Simulation summary

When a Ga atom (neighbours O at 1.85, 1.88 and 1.89 Å; nearest metal Zn at 2.91 Å; 1.8 Å from the defect) with the most spin in its sphere at an O vacancy (charge +1; the missing O was bonded to 2 Ga and 2 Zn; nearest metals Ga at 1.8 Å, Zn at 2.0 Å, Zn at 2.2 Å, Ga at 2.3 Å and Ga at 3.2 Å) in amorphous gallium-zinc oxide (5:1 Ga:Zn) is calculated with HSE06 on r2SCAN geometries (remark: not checked against measurements; a learned potential made the glass; this method's Ga and In couplings were 30 to 70% too small in two measured radicals; the isotropic part lacks core polarization; this form is never the stable one in HSE06), the isotropic ⁶⁹Ga hyperfine interaction A_iso is 2603 MHz, the principal hyperfine parameter A_ii(⁶⁹Ga), smallest by absolute value is 2537 MHz, the principal ⁶⁹Ga HFCC (middle in magnitude) is 2541 MHz and the principal value of A(⁶⁹Ga) with the largest magnitude is 2732 MHz.
We ran harmonic transition-state theory on optB88-vdW//rev-vdW-DF2 on the elementary step COOH* + * → COH* + O* on Rh(111) (remark: the same calculation in rev-vdW-DF2 missed its lab check on barriers) and found that its decadic logarithm of the forward rate coefficient in s⁻¹ at 200 °C is -3.5, its decadic logarithm of the forward rate coefficient in s⁻¹ at 300 °C is -0.6, its decadic logarithm of the forward rate coefficient in s⁻¹ at 400 °C is 1.4 and its log₁₀(k_−1/s⁻¹), reverse step, per site with θ = 1 for each reacting adsorbate, T = 300 °C is -1.6.
When a Zn atom (bonded to 4 O; to 5 O without the defect; 2.39 Å from the defect) at an O vacancy (charge +2; the missing O was bonded to 1 In and 3 Zn; nearest metals Zn at 2.2 Å, In at 2.2 Å, Zn at 2.4 Å, Zn at 2.5 Å and Zn at 3.3 Å) in non-crystalline InGaZnO4 is calculated with HSE06 on r2SCAN geometries (remark: such values missed their lab check; a learned potential made the glass; the sign means little, as η is near 1), the electric quadrupole interaction constant C_Q(⁶⁷Zn) is -16.3 MHz.
When the reaction Hf* + 4 F* + SiBr4(g) → Hf vacancy + HfF3Br(g) + SiFBr3(g) at a top Hf atom (originally bonded to 5 F and 1 O) on amorphous HfO2 (6.7 F nm⁻²) (cell area 1.19 nm²) is calculated with ωB97M-V//r2SCAN+rVV10 (remark: r2SCAN+rVV10 missed its lab check on which materials etch; one patch of a glass that a learned potential made; the surface is metastable, as it has a lower form), the overall reaction energy per removed atom is 4.13 eV.